TaC(100)/InAs(110) interface, fit 2 by r2SCAN+rVV10 with HSE06 band edges (remark: this method failed a lab check: a barrier's change between two metals on one substrate) => E_c − E_F at the interface -0.223 eV, E_F − E_v at the interface 0.513 eV
ML PdS₂ supported on TiN(100) by r2SCAN+rVV10 with HSE06 band edges (remark: this method failed a lab check: a barrier's change between two contacts, against spectra) => E_c − E_F at the interface 0.584 eV, E_F − E_v at the interface 1.65 eV
Pt(111)/Sr₃SiO(100) interface by r2SCAN+rVV10 with HSE06 band edges (remark: this method failed a lab check: a barrier's change between two metals on one substrate) => E_c − E_F at the interface 0.771 eV, E_F − E_v at the interface -0.0882 eV
interface between Pb and CdSe(10-10) by r2SCAN with HSE06 band edges (remark: this method failed a lab check: a barrier's change between two contacts on one III–V crystal; this method failed a lab check: a barrier's change between two nitrides or other such compounds on Si or Ge) => E_c − E_F at the interface -0.171 eV, E_F − E_v at the interface 1.59 eV
YH₂(111)/ZnSiN₂(100) interface by r2SCAN+rVV10 with HSE06 band edges (remark: this method failed a lab check: a barrier's change between two metals on one substrate) => E_c − E_F at the interface 1.74 eV, E_F − E_v at the interface 3.14 eV
P6/mmm CoSn(10-10) on P-3m1 Ge2As2Te5(0001) by r2SCAN+rVV10 with HSE06 band edges (remark: this method failed a lab check: a barrier's change between two metals on one substrate) => E_c − E_F at the interface 0.0388 eV, E_F − E_v at the interface 0.413 eV
Pm-3m FeCo(110) on P63mc BeO(10-10) by r2SCAN+rVV10 with HSE06 band edges (remark: this method failed a lab check: a barrier's change between two metals on one substrate) => E_c − E_F at the interface 5.03 eV, E_F − E_v at the interface 4.57 eV
ScSi(010)/PbTi₃O₇(100) interface by r2SCAN+rVV10 with HSE06 band edges (remark: this method failed a lab check: a barrier's change between two metals on one substrate) => E_c − E_F at the interface 0.420 eV, E_F − E_v at the interface 2.87 eV
Ag(111)/K₂PtCl₆(111) interface by r2SCAN+rVV10 with HSE06 band edges (remark: this method failed a lab check: a barrier's change between two metals on one substrate) => E_c − E_F at the interface 0.490 eV, E_F − E_v at the interface 2.43 eV
TaO₂(100)/c-BN(110) interface by r2SCAN+rVV10 with HSE06 band edges (remark: this method failed a lab check: a barrier's change between two metals on one substrate) => E_c − E_F at the interface 3.39 eV, E_F − E_v at the interface 2.40 eV
Pb(111) on K-ended KMgF3(001) (cubic perovskite structure) by r2SCAN+rVV10 with HSE06 band edges => E_c − E_F at the interface 4.93 eV
LaNi₂(100)/MgS(100) interface by r2SCAN+rVV10 with HSE06 band edges (remark: this method failed a lab check: a barrier's change between two metals on one substrate) => E_c − E_F at the interface 1.01 eV, E_F − E_v at the interface 2.83 eV